Ru(cyclo[C(CHCH3)CHCHCHCH])(EtCp) adsorbed on Ru/Si-terminated CsCl-type RuSi(110) | r2SCAN+rVV10//rev-vdW-DF2 (remark: the same calculation in rev-vdW-DF2 missed its lab check) | formation energy, ΔE<sub>form</sub>, using solid Ru, CH<sub>4</sub> gas and H<sub>2</sub> gas as references: 15.33 eV
regular Si-Si bond with added 2 F near the interface of SiO2 on Si(001) (model 3), 1.6 Å into the Si from interface 1 | hybrid DFT (HSE06) (remark: one site in one model; not checked against measurements) | passivation energy relative to F<sub>2</sub> molecules (negative if exothermic) with the Fermi level at Si midgap: -7.63 eV | passivation reaction energy (negative if exothermic) from 2 HF, releasing H2 (Fermi level at mid-gap of Si): -1.82 eV
substitutional Ir at the Si site 2.5 Å below the Ni/Si-terminated NiSi(111) surface, axes b < a < c, Ir relaxes off the site | rev-vdW-DF2 (remark: a whole plane shifted sideways, so it may depend on the slab's size) | Ir z-coordinate relative to the top atoms of the clean slab (positive towards vacuum): -1.48 angstrom | off-site relaxation distance of iridium: 1.30 angstrom | distance from the iridium atom to its nearest silicon neighbor: 2.36 angstrom | distance from the iridium atom to its nearest nickel neighbor: 2.44 angstrom | QTAIM charge of Ir: -1.10 e | largest shift in a host atom's position: 0.90 angstrom
reaction SbOBr<sub>3</sub>(g) → SbOBr<sub>2</sub>(g) + Br(g) | r2SCAN-D4//ωB97X-D3(BJ) (remark: not checked against measurements) | dissociation energy at 0 K: 2.18 eV
Bi-substituted polar orthorhombic ZrO<sub>2</sub> with Bi on 18.8% of cation sites and 4.69% of the O sites vacant to compensate it, stress-free, one quasi-random Zr26Bi6O61 cell, lowest unconstrained path found for polarization reversal in 32 formula units | r2SCAN+rVV10 (remark: a more distorted form of the stress-free polar phase is lower) | transition-state volume per cation: 35.31 Å³ | calculated band-gap energy (at the transition state): 2.60 eV
zinc-blende gallium arsenide, V<sub>Ga</sub>–O<sub>As</sub> pair, charge -1, spin 1/2, about Cs symmetry, nucleus: Ga with 4 As at 2.43 to 2.48 Å, 2.43 Å from the atom with the most spin, mean of 2 alike | hybrid DFT (HSE06) (remark: rough, as it's sensitive to the k-mesh; the isotropic part lacks core polarization) | smallest-magnitude principal value of the ⁶⁹Ga hyperfine tensor: -29.8 MHz | ⁶⁹Ga A-tensor eigenvalue of intermediate magnitude: -35.8 MHz | principal value of A(⁶⁹Ga) with the greatest magnitude: -37.5 MHz
methylated amorphous SiO<sub>2</sub> with 2.8 Si-CH<sub>3</sub>/nm² and 1.4 OH/nm² (model of SiOCH), trimethoxy(propyl)silane adsorbed, 1.45 nm² cell | transition-state theory on optB88-vdW//r2SCAN+rVV10 (remark: not checked against measurements; one patch of a glass that a learned potential made; the slab may have a lower form) | Arrhenius activation energy for molecular desorption (250 °C): 1.15 eV | log10[k<sub>des</sub>,mol (s⁻¹)] at 150 °C: 5.8 | log10[k<sub>des</sub>,mol (s⁻¹)] at 250 °C: 8.5 | log10[k<sub>des</sub>,mol (s⁻¹)] at 350 °C: 10.3 | log10[k<sub>des</sub>,mol (s⁻¹)] at 450 °C: 11.5
polar orthorhombic (Pca21) ZrO2 with Sc on 6.25% of the cation sites and compensating vacancies on 1.56% of the O sites, (001) film at -2% biaxial strain, one quasi-random Zr30Sc2O63 cell, single domain, axis 1 the long one and 3 along the polarization as counted from fluorite | r2SCAN+rVV10 | clamped-ion elastic stiffness constant c33: 438 GPa
amorphous In-Zn oxide (In:Zn = 1:5), O atom (bonded to 1 In and 3 Zn; 3.02 Å from the defect) at interstitial H (charge +1; as a hydroxyl; nearest metals Zn at 2.5 Å, Zn at 2.5 Å, Zn at 2.6 Å, Zn at 2.7 Å and Zn at 2.8 Å) | DFT (r2SCAN) (remark: not checked against measurements; a learned potential made the glass; includes a lasting rearrangement of the glass; without the cell's charged background, about 0.2 eV higher per unit of positive charge; with the core hole its sign may differ) | initial-state O 1s core-level binding energy shift relative to the O average in the defect-free film: 0.12 eV | O 1s binding energy shift without final-state effects, relative to the same atom in the absence of the defect: 0.04 eV
SiClI<sub>3</sub> adsorbed on δ-Ni<sub>2</sub>Si(100) (b < a < c setting) with Ni termination | rev-vdW-DF2 (remark: some starts fell apart, so it may be short-lived) | ΔZPE of adsorption: 0.01 eV | Bader charge on the adsorbate (net): 0.05 e | ΔΦ<sub>ads</sub> at an area of 1.05 nm² per adsorbate: -0.44 eV | highest adsorbate normal-mode frequency (harmonic approximation): 521 cm⁻¹
C + Sb system (two neutral atoms in free space), lowest electronic state found, classical scattering by the repulsive part of the potential, by centre-of-mass energy | scalar-relativistic LDA (remark: not checked against measurements) | momentum-transfer cross section at 100 eV: 2.82 Å² | momentum-transfer cross section at 300 eV: 1.61 Å² | momentum-transfer cross section at 1000 eV: 0.771 Å² | momentum-transfer cross section at 3000 eV: 0.334 Å²
one N atom replacing one O atom in amorphous In-Ga-Zn oxide (In:Ga:Zn atomic ratio 4:2:3), at an O site originally bonded to In at 2.05 Å, In at 2.10 Å, In at 2.11 Å, Fermi level at the conduction band minimum, against ½N2 and ½O2 | HISS (remark: a learned potential made the glass; not checked against measurements, and a related check on crystals missed; a single hole may be bound too weakly; one site in one model) | ΔE<sub>f</sub> (charge 0): 4.55 eV